First-principles data

K₂TeI₄Cl₂ (#12); r2SCAN+rVV10; occupied I 5p band centre relative to the VBM: -1.37 eV; n(Cl 3p) per atom summed over filled states: 5.5; occupied Cl 3p band centre relative to the VBM: -2.43 eV
monoclinic K₂SnCl₆; r2SCAN+rVV10; occupied Cl 3p band centre relative to the VBM: -1.16 eV
RbTl2InCl6 (R-3); r2SCAN+rVV10; occupied In 5s band centre relative to the VBM: -6.27 eV; n(In 5p) per atom summed over filled states: 1.4; n(Cl 3p) per atom summed over filled states: 5.5; occupied Cl 3p band centre relative to the VBM: -1.49 eV
KPaSe2S (P4/mmm); r2SCAN+rVV10; occupied Se 4p band centre relative to the VBM: -2.07 eV; n(S 3p) per atom summed over filled states: 4.4; occupied S 3p band centre relative to the VBM: -2.47 eV
K₃Ca₂US₆ (#12); r2SCAN+rVV10; occupied S 3p band centre relative to the VBM: -1.72 eV
BaGeS₃ (#14); r2SCAN+rVV10; occupied S 3p band centre relative to the VBM: -2.15 eV
RbLaSnSe₃ (#11); r2SCAN+rVV10; occupied Sn 5s band centre relative to the VBM: -6.05 eV; n(Sn 5p) per atom summed over filled states: 2.0; n(Se 4p) per atom summed over filled states: 4.7; occupied Se 4p band centre relative to the VBM: -2.02 eV
Na₃Tl₃HgBr₈ (#166); r2SCAN+rVV10; occupied Br 4p band centre relative to the VBM: -1.74 eV
Tl₄Br₃Cl (#13); r2SCAN+rVV10; occupied Cl 3p band centre relative to the VBM: -2.42 eV
Na2AgPaSe4 (P2/m); r2SCAN+rVV10; occupied Se 4p band centre relative to the VBM: -2.60 eV
RbBa₂PaS₅ (#71); r2SCAN+rVV10; occupied Pa 5f band centre relative to the VBM: -1.32 eV; n(S 3p) per atom summed over filled states: 4.9; occupied S 3p band centre relative to the VBM: -1.62 eV
CsPuSnTe₃ (#11); r2SCAN+rVV10; occupied Sn 5s band centre relative to the VBM: -6.52 eV; n(Sn 5p) per atom summed over filled states: 2.2; n(Te 5s) per atom summed over filled states: 1.7; occupied Te 5s band centre relative to the VBM: -10.70 eV; n(Te 5p) per atom summed over filled states: 4.5; occupied Te 5p band centre relative to the VBM: -2.09 eV
KLiGaI3 (P21/m); r2SCAN+rVV10; occupied I 5p band centre relative to the VBM: -2.01 eV
Cs₂NaGdI₆ (#225); r2SCAN+rVV10; occupied I 5p band centre relative to the VBM: -1.19 eV
Cs₂CeInCl₆ (#59); r2SCAN+U; occupied In 5s band centre relative to the VBM: -2.50 eV; n(In 5p) per atom summed over filled states: 0.7; n(Cl 3p) per atom summed over filled states: 5.5; occupied Cl 3p band centre relative to the VBM: -3.10 eV
Tl₂MgMnCl₆ (#14); r2SCAN+U+rVV10; occupied Cl 3p band centre relative to the VBM: -1.97 eV
La3AuSnSe7 (P63); r2SCAN+rVV10; occupied Sn 5s band centre relative to the VBM: -8.09 eV; n(Sn 5p) per atom summed over filled states: 2.1; n(Se 4p) per atom summed over filled states: 4.6; occupied Se 4p band centre relative to the VBM: -2.23 eV
C₁₀H₂₄Br₂GeP₂ (#15); r2SCAN+rVV10; occupied H 1s band centre relative to the VBM: -5.49 eV; n(Br 4p) per atom summed over filled states: 5.6; occupied Br 4p band centre relative to the VBM: -1.12 eV
LaCuTe2 (P21/c); r2SCAN+rVV10; occupied Te 5s band centre relative to the VBM: -11.33 eV; n(Te 5p) per atom summed over filled states: 4.6; occupied Te 5p band centre relative to the VBM: -2.94 eV
YPdScSe₃ (#63); r2SCAN; occupied Se 4p band centre relative to the VBM: -3.85 eV
PuH2Br6 (C2/c); r2SCAN+rVV10; occupied Br 4p band centre relative to the VBM: -1.41 eV
Ba₃MgUS₆ (#167); r2SCAN+rVV10; occupied S 3p band centre relative to the VBM: -2.75 eV
Cs2SrPbSb2 (Ibam); r2SCAN+rVV10; occupied Sb 5s band centre relative to the VBM: -8.49 eV; n(Sb 5p) per atom summed over filled states: 4.3; occupied Sb 5p band centre relative to the VBM: -1.67 eV
La₆NiGe₂S₁₄ (#143); r2SCAN; occupied Ge 4s band centre relative to the VBM: -10.16 eV; n(Ge 4p) per atom summed over filled states: 2.2; n(S 3p) per atom summed over filled states: 4.7; occupied S 3p band centre relative to the VBM: -2.19 eV